Calculated properties

[ωB97M-V//ωB97X-D3(BJ)] the gas-phase dissociation AcOH → CH3CO + OH, parent molecule: acetic acid (remark: not checked against measurements): BDE(0 K) = 4.66 eV
[rev-vdW-DF2//r2SCAN+rVV10] GaEt3 adsorbed on Si(111), with one H on each top Si atom, coverage 0.87 per nm², intact (remark: not checked against measurements): adsorption energy (negative if bound) = -0.55 eV
[r2SCAN+rVV10] (101) surface of α-cristobalite SiO2 with 4.9 Q³ silanols/nm², band of the antisymmetric N-H stretch of NH2 bonded to Hf (one mode per cell) at the reacting site after the step O-HfCl3* + NH3 → O-HfCl2(NH2)* + HCl (earlier: HfCl4 binds at O-H and loses Cl as HCl), 1.6 nm² cell (remark: not checked against measurements; the product may have lower forms): IR intensity per cell from the dynamic dipole normal to the surface = 7.9 km/mol
[r2SCAN+rVV10] antiparallel ZrSe2 homobilayer switching from AbC AcB to AbC BaC stacking by interlayer sliding, at -4% biaxial strain, sites lettered from the bottom, anions in capitals (remark: not checked against measurements): max. interlayer shear stress = 252 MPa, 2D elastic stiffness constant C11 of the monolayer = 91.8 N/m, 2D elastic stiffness constant C12 of the monolayer = 23.4 N/m
[r2SCAN + transition-state theory with r2SCAN vibrations] RhSi (Pnma, #62), 0.2 at.% excess Rh (remark: this method missed its lab check on diffusion in compounds; a lower path may exist): Ea of the net-transport (non-tracer) diffusivity of Rh along b at 300 °C = 0.83 eV, log10 of the mass-transport (non-tracer) diffusion coefficient of Rh along the b axis in cm²/s at 100 °C = -18.4, log10 of the mass-transport (non-tracer) diffusion coefficient of Rh along the b axis in cm²/s at 300 °C = -14.5, log10 of the mass-transport (non-tracer) diffusion coefficient of Rh along the b axis in cm²/s at 400 °C = -13.4, Arrhenius prefactor for net Rh transport diffusivity (not tracer diffusivity) along b = 7e-08 cm²/s, activation volume for net-transport (non-tracer) diffusion of Rh along the b axis = 0.73 atomic volumes
[HSE06 hybrid DFT] monoclinic HfO2 (P21/c), Al on Hf's site next to N on O's site, in its lowest form at each charge (remark: the supercell may bias an open shell's anisotropy; not checked against measurements): ∂E^f/∂ε_biax, (001) plane, tensile ε > 0, q = +3, EF = VBM = -58 meV/%, strain derivative of the defect formation energy under uniaxial tension along [100], charge state +3, Fermi level at the VBM = 15 meV/%
[r2SCAN meta-GGA] low-density a-InGaZnO4 (ρ = 5.53 g/cm³), O atom (bonded to 1 Ga and 3 Zn; 2.82 Å from the defect) at interstitial H (charge +1; as a hydroxyl; nearest metals Ga at 2.4 Å, Ga at 2.6 Å, Zn at 2.6 Å, Zn at 2.9 Å and Ga at 3.0 Å) (remark: not checked against measurements; a learned potential made the glass; without the cell's charged background, about 0.2 eV higher per unit of positive charge; with the core hole its sign may differ): initial-state contribution to the O 1s binding energy shift from the average over O atoms in the defect-free film = 0.26 eV, change in the atom's initial-state O 1s binding energy on introducing the defect = 0.00 eV
[r2SCAN + harmonic transition-state theory] O-vacancy defect near the Hf0.5Zr0.5O2(100) (orthorhombic)/SiO2 (amorphous) interface, 0.7 Å into the orthorhombic Hf0.5Zr0.5O2 from interface 1, total charge +1, reaction: H in the O vacancy → the vacancy + H on a nearby anion (remark: one path at one site in one model; only H's modes are counted; no tunnelling; not checked against measurements): deuterium kinetic isotope effect (kH/kD) on the forward rate constant at 125 °C = 0.9, deuterium kinetic isotope effect (kH/kD) on the forward rate constant at 400 °C = 1.1, kinetic isotope effect on the reverse rate constant, kH/kD, at 125 °C = 2.2, kinetic isotope effect on the reverse rate constant, kH/kD, at 400 °C = 1.8
[ωB97M-V//ωB97X-D3(BJ)] gaseous SF5Cl, name: chloropentafluorosulfur: Cl 3p weight in the excess-electron MO of the relaxed anion = 38 %, F 2p weight in the excess-electron MO of the relaxed anion = 29 %, S 3s weight in the excess-electron MO of the relaxed anion = 22 %, S 3p weight in the excess-electron MO of the relaxed anion = 8 %, root-mean-square orbital radius r_rms of the excess electron (relaxed anion) = 1.9 Å
[r2SCAN+rVV10] bare Mo(110) surface, reaction Hf(NMe2)4 → C8H23HfN4* + H* (by C-H scission; Hf(NMe2)4 = tetrakis(dimethylamido)hafnium) at a full inhibitor layer of acetylacetone (enol) (bound by Hacac → C5H7O2* + ½ H2; 3.3 per nm²), less one molecule per cell,, 1.54 nm² cell (remark: not checked against measurements): ΔE_rxn (separated reactants → adsorbed products) = -0.86 eV
[DD-PBE0] N on O's site in amorphous In-Ga-Zn oxide (In:Ga:Zn = 4:2:3), at an O site originally bonded to Ga at 1.80 Å, Zn at 1.89 Å, In at 2.14 Å (remark: a learned potential made the glass; not checked against measurements, and a related check on crystals missed; one site in one model): energy change on filling the oxygen vacancy from ½N2 (charge 0 before and -1 after, Fermi level at the conduction band edge, negative if favourable) = -0.02 eV, energy change on filling the oxygen vacancy from ½N2 (charge +2 before and -1 after, Fermi level at the conduction band edge, negative if favourable) = -0.87 eV
[transition-state theory on rev-vdW-DF2//r2SCAN+rVV10] amorphous Si3N4 film surface with NH2 and NH site densities of 4.3 and 4.3 nm⁻², respectively, reaction [C5H7O2]* + RuCp2 → C5H5* + [C5H7O2]Ru(C5H5) (RuCp2 = bis(cyclopentadienyl)ruthenium) at a full inhibitor layer of acetylacetone (enol) (bound by Hacac + NH2* → C5H7O2* + NH3; 3.4 per nm²), 1.16 nm² cell, gas at 10 Pa (remark: not checked against measurements; from a constrained structure, not a true saddle; its edge-sharing tetrahedra may be unusually reactive; one patch of a glass that a learned potential made; the slab has a lower form; with estimated vibrations): log10[k(250 °C)/s⁻¹] for the adsorbed precursor state reacting = -54.1
[TASK] single Si vacancy in the near-interface region of SiO2 on (110)-oriented Si, 1.0 Å into the Si from interface 1, at a site bonded to 1 O + 3 Si (remark: one site in one model; includes a wider rearrangement of the stack; not converged with the cell's size; the same calculation in HSE06 missed its lab check): effective correlation energy U (negative for negative-U behavior), charge state +1 = 0.29 eV
[scalar-relativistic r2SCAN] an isolated pair of neutral F and Mn atoms, lowest electronic state found: HOMO energy at 0.4 Å = -4.65 eV, HOMO energy at 0.45 Å = -4.54 eV, HOMO energy at 0.5 Å = -4.38 eV, HOMO energy at 0.6 Å = -3.67 eV, HOMO energy at 0.7 Å = -3.53 eV, HOMO energy at 0.8 Å = -3.98 eV
[DFT (PBEsol)] interstitial O in a stack of amorphous Al2O3 between TaN(001) electrodes, 1.8 Å from the electrode's outer plane at interface 2, 8.0×10¹³ per cm² (remark: one site in one model; not checked against measurements): E_f at the electrode's EF (O2 molecule reference) = -5.20 eV
[ωB97X-D3(BJ)] the transition state of the gas-phase reaction Hf(CH3O)(MeCp)2(CH3) + C6H5OH → Hf(OC6H5)(CH3O)(MeCp)(CH3) + MeCpH, singlet path; second reactant: a molecular model of a phenolic hydroxyl; surface modeled: an oxidised carbon mask, or a resist; MeCpH: 1-methylcyclopentadiene: r_H–C (forming bond) = 1.43 Å, forming-bond H-C Mayer BO = 0.45
[RPBE//rev-vdW-DF2] CH3NH_ads → CH3N_ads + H_ads on silicon-terminated NbSi2(10-12): activation energy from the adsorbed reactant = 1.32 eV
[r2SCAN meta-GGA] CoSi2 (Fm-3m, #225), unsupported 0.61-nm-thick nanosheet with (111) faces, made, 6 atomic layers, both faces Si-terminated and cut 0.77 Å above the next Co layer, 300 K, current along [10-1] (remark: not checked against measurements): ballistic electrical conductance per unit transverse length = 8.41 G₀/nm, G_ballistic/A = 1.06 ×10¹⁵ S/m², ratio of ballistic conductance per cross-sectional area to that of the bulk = 1.33, conductivity ratio σ/σ_bulk assuming equal, constant relaxation times = 1.07
[r2SCAN on r2SCAN+rVV10 geometries] pristine Al(111), surface Al atom (bonded to H and 6 Al; 0.4 Å above the adsorbate-free surface's top heavy atom) beside reacted HCl (split into Cl (on Al) and H (on Al)), coverage 0.91 per nm² (remark: other products may be lower): initial-state Bader charge of Al (no core hole) = 0.89 e, final-state Bader charge of Al, including the core-hole charge = -0.46 e
[r2SCAN + a wind-force scattering model] Al3Zr (I4/mmm, #139), jump of one matrix aluminum atom into an adjacent vacant aluminum site, 2.83 Å jump with fractional vector -0.5, -0.5, 0, from the 4c Al site to an equivalent one, D023 structure (remark: this method missed its lab check; the calculated sign isn't robust; its sign is often wrong in transition metals): electron-wind coefficient K = Z*_wind ρ for current along the jump (negative for a push along the electron flow) = -5 μΩ cm
[scalar-relativistic CCSD(T)] an isolated pair of neutral Si and Sb atoms, lowest electronic state found, relative to the separate atoms (remark: not checked against measurements): interaction potential at an internuclear distance of 0.7 Å = 485.2 eV, interaction potential at an internuclear distance of 0.8 Å = 294.6 eV, interaction potential at an internuclear distance of 0.9 Å = 182.3 eV, interaction potential at an internuclear distance of 1 Å = 116.6 eV, interaction potential at an internuclear distance of 1.1 Å = 76.76 eV, interaction potential at an internuclear distance of 1.2 Å = 51.43 eV
[B2GP-PLYP-D3(BJ)//ωB97X-D3(BJ)] the gas-phase dissociative electron attachment e⁻ + ZnMe(NSi2H6) → ZnMe⁻ + NSi2H6 (remark: not checked against measurements): 0 K thermochemical threshold energy = 3.40 eV
[rev-vdW-DF2] O loss from cyclo[C(O)CCHCH2CCHCHCH2]* to the surface, giving cyclo[CCCH2CHCHCCH2CH]* + O*, on Rh(211) (remark: this method missed its lab check): activation energy from the adsorbed reactant = 0.71 eV
[r2SCAN+rVV10] wurtzite AlN with Mg on 16.7% of the cation sites and Zr on 16.7% of the cation sites, (0001) film at +3% biaxial strain, one quasi-random Al32Mg8Zr8N48 cell: mean basal-plane Born effective charge of Al (⊥ c) = 2.63 e, mean Born effective charge of aluminum parallel to the c axis = 2.82 e, mean basal-plane Born effective charge of Mg (⊥ c) = 1.84 e, mean Born effective charge of magnesium parallel to the c axis = 2.08 e, mean basal-plane Born effective charge of Zr (⊥ c) = 3.82 e, mean Born effective charge of zirconium parallel to the c axis = 4.43 e
[scalar-relativistic LDA] isolated neutral O–V atom pair, lowest electronic state found, classical scattering by the repulsive part of the potential, by centre-of-mass energy (remark: not checked against measurements): diffusion cross-section Q⁽¹⁾ at E = 100 eV = 1.92 Å², diffusion cross-section Q⁽¹⁾ at E = 300 eV = 1.17 Å², diffusion cross-section Q⁽¹⁾ at E = 1000 eV = 0.573 Å², diffusion cross-section Q⁽¹⁾ at E = 3000 eV = 0.237 Å²
[r2SCAN ΔSCF] α-OSn (P4/nmm, #129), O vacancy defect (Vac(O)), charge 0, atom: O with 4 Sn at 2.22 to 2.24 Å, 2.7 Å from the defect (remark: such values missed their lab check): O 1s core-level shift relative to the perfect crystal = -0.05 eV, initial-state term of ΔEB(O 1s) (defective minus perfect crystal) = 0.11 eV, ΔEB(O 1s) due to final-state effects (vs. the pristine host) = -0.16 eV
[B2GP-PLYP-D3(BJ)//ωB97X-D3(BJ)] gaseous CCl3I, name: trichloroiodomethane: ionization energy without geometry relaxation = 9.81 eV
[RPBE on rescaled r2SCAN geometries] MoSi2 (I4/mmm), free-standing 1.06 nm diameter [100] nanowire, 21 atoms per repeat, as Mo7Si14 (remark: functionals differ widely on its moments; its moments gain little, and may vanish with more k-points): Fermi-level DOS per atom = 0.491 states/(eV atom)
[RPBE//rev-vdW-DF2] (110) ScSi surface (Cmcm, #63), outer planes as cut: Sc/Sc/Si/Si at depths of 0.0/1.0/2.1/2.7 Å, axes: 4.0 × 9.9 × 3.7 Å (remark: not checked against measurements): specific surface energy (at mid-range chemical potentials) = 2.1 J m-2
[HSE06 on r2SCAN geometries] P63mc phase of ZnO incorporating 2.6×10²¹ Ca atoms per cm³ in place of 6.25% of its Zn atoms, periodic array of neutral dopants, at the undoped r2SCAN lattice, no spin-orbit coupling (remark: not checked against measurements): root-mean-square matrix element for electron scattering by dopants, multiplied by the cell volume, at wavevector transfer 0.60 Å⁻¹ and 1.05 eV from the band edge = 42 eV Å³
[ωB97M(2)//PBE0-D3(BJ)] gas-phase reaction AlH2(OH) → AlH2 + OH (remark: not checked against measurements): BDE_298 = 545.4 kJ mol⁻¹
[DFT (PBEsol)] wurtzite AlN with Mg on 8.33% of the cation sites and Zr on 8.33% of the cation sites, (0001) film at +3% biaxial strain, one quasi-random Al40Mg4Zr4N48 cell, single domain (remark: not checked against measurements): piezoelectric stress coefficient e33 = 2.97 C/m2, piezoelectric stress coefficient e31 = -0.58 C/m2, piezoelectric stress coefficient e15 = -0.14 C/m2, effective thin-film piezoelectric coefficient e31,f = -2.37 C/m2